Computed values

| formula | space group | case | method | remark | result |
|---|---|---|---|---|---|
| BaGe4O9 | P321 | Al on Ge's site | the study of a defect in HSE06 (with r2SCAN's lattice and size correction) | - | HSE06 donor ionization energy 4.46 eV; HSE06 acceptor ionisation energy of the defect, measured from the top of the valence band 1.00 eV; HSE06 depth of the defect's deepest level from the nearer band edge 1.00 eV |
| Bi2Se3 | R-3m | I on Se's site | a hydrogen-like model (on r2SCAN+rVV10's band mass) | a hydrogen-like estimate | HSE06 donor ionization energy 0.00 eV; HSE06 depth of the defect's deepest level from the nearer band edge 0.00 eV |
| SrAl₂S₄ | Fddd | Y_Sr | the study of a defect in HSE06 (with r2SCAN's lattice and size correction) | - | HSE06 donor ionization energy 1.04 eV; HSE06 acceptor ionisation energy of the defect, measured from the top of the valence band 4.64 eV; HSE06 depth of the defect's deepest level from the nearer band edge 1.04 eV |
| Ca2Ge7O16 | P-4b2 | Mo on Ca's site | the study of a defect in HSE06 (in r2SCAN's lattice) | - | HSE06 donor ionization energy 0.03 eV; HSE06 depth of the defect's deepest level from the nearer band edge 1.90 eV |
| Ge4Te3Se | R3m | Cl on Te's site | a hydrogen-like model (on r2SCAN+rVV10's band mass) | a hydrogen-like estimate | HSE06 donor ionization energy 0.00 eV; HSE06 depth of the defect's deepest level from the nearer band edge 0.00 eV |
| Y₃Si₆N₁₁ | P4bm | Clᵢ | the study of a defect in HSE06 (with r2SCAN's lattice and size correction) | - | HSE06 donor ionization energy 3.43 eV; HSE06 acceptor ionisation energy of the defect, measured from the top of the valence band 0.91 eV; HSE06 depth of the defect's deepest level from the nearer band edge 0.91 eV |
| MgBeTe₂ | I4̄2d | Sb_Mg | the study of a defect in HSE06 (with r2SCAN+rVV10's lattice and size correction) | - | HSE06 donor ionization energy 1.33 eV; HSE06 acceptor ionisation energy of the defect, measured from the top of the valence band 1.85 eV; HSE06 depth of the defect's deepest level from the nearer band edge 1.33 eV |
| Zn₂GeSiN₄ | P2₁ | Fe_Zn | the study of a defect in HSE06 (with r2SCAN's lattice and size correction) | - | HSE06 donor ionization energy 2.46 eV; HSE06 depth of the defect's deepest level from the nearer band edge 1.73 eV |
| β-InSe | - | In_Se | the study of a defect in HSE06 (with r2SCAN+rVV10's lattice and size correction) | - | HSE06 donor ionization energy 0.30 eV; HSE06 depth of the defect's deepest level from the nearer band edge 0.30 eV |
| triclinic ZnMoO₄ | - | Ga_Zn | the study of a defect in HSE06 (with r2SCAN's lattice and size correction) | - | HSE06 donor ionization energy 0.81 eV; HSE06 acceptor ionisation energy of the defect, measured from the top of the valence band 5.24 eV; HSE06 depth of the defect's deepest level from the nearer band edge 0.81 eV |
| Bi₂Se₂S | Pnma | Rh_Bi | the study of a defect in HSE06 (with r2SCAN+rVV10's lattice and size correction) | - | HSE06 donor ionization energy 0.78 eV; HSE06 acceptor ionisation energy of the defect, measured from the top of the valence band 0.93 eV; HSE06 depth of the defect's deepest level from the nearer band edge 0.78 eV |
| ZnGa₂GeN₄ | I4̄2m | V_N | the study of a defect in HSE06 (with r2SCAN's lattice and size correction) | - | HSE06 donor ionization energy 0.23 eV; HSE06 depth of the defect's deepest level from the nearer band edge 0.29 eV |
| TiS₂ | R3̄m | F_S | a hydrogen-like model (on r2SCAN+rVV10's band mass) | a hydrogen-like estimate | HSE06 donor ionization energy 0.00 eV; HSE06 depth of the defect's deepest level from the nearer band edge 0.00 eV |
| Ag6SiO4(SO4) | I41/amd | interstitial H | a hydrogen-like model (on r2SCAN's band mass) | a hydrogen-like estimate | HSE06 donor ionization energy 0.12 eV; HSE06 depth of the defect's deepest level from the nearer band edge 0.12 eV |
| Sb₂TeSe₂ | R3̄m | Biᵢ | the study of a defect in HSE06 (with r2SCAN+rVV10's lattice and size correction) | - | HSE06 donor ionization energy 0.20 eV; HSE06 depth of the defect's deepest level from the nearer band edge 0.20 eV |
| ZnBe₂Se₃ | Cc | Si_Zn | the study of a defect in HSE06 (with r2SCAN's lattice and size correction) | - | HSE06 donor ionization energy 1.56 eV; HSE06 acceptor ionisation energy of the defect, measured from the top of the valence band 3.07 eV; HSE06 depth of the defect's deepest level from the nearer band edge 1.76 eV |
| PrSeF | P4/nmm | F vacancy | the study of a defect in HSE06 (on r2SCAN+rVV10's structures) | 4f levels left out | HSE06 donor ionization energy 0.08 eV; distance of the deepest anion-vacancy transition level from the closest band edge in HSE06 0.08 eV |
| ordered ZnTe₀.₅Se₀.₅ | R3m | In_Zn | a hydrogen-like model (on r2SCAN's band mass) | a hydrogen-like estimate | HSE06 donor ionization energy 0.02 eV; HSE06 depth of the defect's deepest level from the nearer band edge 0.02 eV |
| BaSr3Ti4O12 | I4mm | Bi on Ti's site | the study of a defect in HSE06 (with r2SCAN's lattice and size correction) | - | HSE06 donor ionization energy 1.25 eV; HSE06 acceptor ionisation energy of the defect, measured from the top of the valence band 2.21 eV; HSE06 depth of the defect's deepest level from the nearer band edge 1.25 eV |
| scheelite-type YVO₄ | I4₁/a | Cuᵢ | the study of a defect in HSE06 (with r2SCAN's lattice and size correction) | - | HSE06 donor ionization energy 1.43 eV; HSE06 depth of the defect's deepest level from the nearer band edge 2.10 eV |
| ZrSnO3 | R-3 | V on Sn's site | the study of a defect in HSE06 (with r2SCAN+rVV10's lattice and size correction) | - | HSE06 donor ionization energy 1.60 eV; HSE06 acceptor ionisation energy of the defect, measured from the top of the valence band 2.72 eV; HSE06 depth of the defect's deepest level from the nearer band edge 1.38 eV |
| chalcopyrite ZnGeSb₂ | - | Al_Zn | a hydrogen-like model (on r2SCAN's band mass) | a hydrogen-like estimate | HSE06 donor ionization energy 0.00 eV; HSE06 depth of the defect's deepest level from the nearer band edge 0.00 eV |
| Zn3Se2S | Cc | V on Zn's site | the study of a defect in HSE06 (with r2SCAN's lattice and size correction) | - | HSE06 donor ionization energy 1.28 eV; HSE06 depth of the defect's deepest level from the nearer band edge 1.28 eV |
| SrCaU2O8 | R-3m | Lu on Ca's site | the study of a defect in HSE06 (with r2SCAN's lattice and size correction) | - | HSE06 donor ionization energy 1.07 eV; HSE06 depth of the defect's deepest level from the nearer band edge 1.07 eV |
| ordered MgSe₀.₇₅S₀.₂₅ | R3m | Alᵢ | a hydrogen-like model (on r2SCAN+rVV10's band mass) | a hydrogen-like estimate | HSE06 donor ionization energy 0.07 eV |
| Hg₃SeS₂ | Cc | Hᵢ | a hydrogen-like model (on r2SCAN+rVV10's band mass) | a hydrogen-like estimate | HSE06 donor ionization energy 0.00 eV; HSE06 depth of the defect's deepest level from the nearer band edge 0.00 eV |
| Ag₃Ge₅P₆ | I4̄3m | Hᵢ | a hydrogen-like model (on r2SCAN's band mass) | a hydrogen-like estimate | HSE06 donor ionization energy 0.01 eV; HSE06 depth of the defect's deepest level from the nearer band edge 0.01 eV |
| In₂AlSb₃ | I4̄m2 | Niᵢ | the study of a defect in HSE06 (with r2SCAN+rVV10's lattice and size correction) | - | HSE06 donor ionization energy 0.45 eV; HSE06 depth of the defect's deepest level from the nearer band edge 0.45 eV |
| Sn₂O₃ | R3̄ | Ta_Sn | the study of a defect in HSE06 (with r2SCAN+rVV10's lattice and size correction) | - | HSE06 donor ionization energy 0.73 eV; HSE06 acceptor ionisation energy of the defect, measured from the top of the valence band 2.52 eV; HSE06 depth of the defect's deepest level from the nearer band edge 0.73 eV |
| Ge₃F₈ | P2₁/c | P_Ge | the study of a defect in HSE06 (with r2SCAN+rVV10's lattice and size correction) | - | HSE06 donor ionization energy 1.88 eV; HSE06 acceptor ionisation energy of the defect, measured from the top of the valence band 4.05 eV; HSE06 depth of the defect's deepest level from the nearer band edge 1.88 eV |
| ordered Bi₂Te₁.₅S₁.₅ | R3m | Si_Bi | a hydrogen-like model (on r2SCAN+rVV10's band mass) | a hydrogen-like estimate | HSE06 donor ionization energy 0.00 eV; HSE06 depth of the defect's deepest level from the nearer band edge 0.00 eV |
| PbS | Cmcm | Na_Pb | the study of a defect in HSE06 (with r2SCAN+rVV10's lattice and size correction) | - | HSE06 donor ionization energy 1.37 eV; HSE06 acceptor ionisation energy of the defect, measured from the top of the valence band 0.29 eV; HSE06 depth of the defect's deepest level from the nearer band edge 0.29 eV |